DFT results

We ran r2SCAN on Cl substituting for Ni at the coincidence interface of Si-terminated NiSi2(111) with Ta-terminated WC-type TaN(0001) (substituting on the most open Ni site, one solute atom per 0.88 nm², matched at 7:12 surface cells, rotated by 10.9°, TaN strained by -1% and -1%) (remark: not checked against measurements; an idealized interface, with no sites tried inside the TaN; the solute relaxes over 1 Å off that site) and found that its segregation energy relative to a substitutional site in bulk NiSi2 (negative = favorable segregation) is -2.60 eV. When As on a Si site at the Si-terminated NiSi2(111)/Ti-terminated TiN(111) coincidence interface (one solute atom per 0.88 nm², matched at 7:12 surface cells, rotated by 10.9°, TiN strained by -2.8% and -2.8%) is calculated with RPBE (remark: not checked against measurements; an idealized interface, with no sites tried inside the TiN), the energy of the solute at its most stable segregation site minus that on a substitutional site in bulk NiSi2 is -0.56 eV.